DFT results

| compound | space group | functional | remark | formation enthalpy [eV/atom] |
|---|---|---|---|---|
| CsMg$_3$CdBi$_3$ | Pmm2 | WC | doubtful: it includes the strain energy of another functional's geometry | -0.33 |
| intermetallic NdPd2Pb2 | I4/mmm | mBEEF | not the ground state; doubtful | -0.60 |
| Fe$_2$Cu$_4$Al$_5$In$_3$ | C2 | r2SCAN | doubtful: it includes the strain energy of another functional's geometry | -0.03 |
| VSnPt$_2$S$_8$ | P3m1 | HSE06+D3(BJ) | doubtful: it includes the strain energy of another functional's geometry | -0.64 |
| CsKHgPb | Ama2 | HSE06 | - | -0.25 |
| Rb2Au6SnGe | R3m | r2SCAN | - | -0.27 |
| Ti3PtS8 | P-3m1 | vdW-DF-cx | doubtful: it includes the strain energy of another functional's geometry | -1.39 |
| BiZnPTe | R-3m | rev-vdW-DF2 | - | -0.12 |
| NbSi$_3$C$_2$Ge$_2$ | P$\bar{4}$m2 | r2SCAN | - | 0.12 |
| Lu$_4$Co$_2$NiZn | R$\bar{3}$m | r2SCAN | - | -0.24 |
| CoSeCl | C2/m | r²SCAN+rVV10 | - | -0.66 |
| GaAl4BAs6 | P3m1 | PBEsol | - | -0.23 |
| Y$_3$Ag$_4$Al$_2$ | C2/m | LDA | - | -0.42 |
| GaBiO$_4$ | Cmmm | PBEsol | - | -1.30 |
| Cr2ZnC | R-3m | r2SCAN | - | 0.10 |
| YRh2P2 | P4/nmm | rMS-RPBEl | - | -1.11 |